Calculated properties

hybrid DFT (HSE06) predicts that K$_4$U$_5$O$_{15}$(TeO$_3$)$_2$ (P-1) has a calculated least direct gap of 3.80 eV, a calculated band gap with spin-orbit coupling of 3.34 eV and a calculated least direct gap with spin-orbit coupling of 3.44 eV. DFT (r2SCAN) predicts that La$_2$Zn$_5$Ge (Cmcm) has a states at the Fermi level of 0.47 per eV per atom.